Calculated properties

amorphous SiO2 surface with 1.4 free OH/nm², etch step (*O)3Si(OH) + HF(g) → (*O)2SiF(OH) + *OH (HF breaking the Si-O back bond), Si center with Si-O distances of 1.62, 1.63, 1.65 and 1.66 Å before reaction, 1.66 Å bond cleaved, 1.45 nm² simulation cell | r2SCAN+rVV10 (remark: one patch of a glass that a learned potential made; one site of one small amorphous model; the surface is metastable, as it has a lower form) | change in the cell's outward dipole (with the products adsorbed, from the surface before the step) 0.04 e Å
Si(111):CH3 (one CH3 bound to each first-layer Si), etch step (*Si)3Si(CH3) + H2O(g) + H2O(g) → (*Si)2Si(CH3)(OH) + *SiH + H2O(g) (H2O breaking the Si-Si back bond, with a second H2O as the proton's relay), periodic slab with a lateral area of 1.15 nm² | r2SCAN+rVV10 (remark: the saddle covers only a later part of the step) | change in the cell's outward dipole (at the transition state, from the surface before the step) 0.20 e Å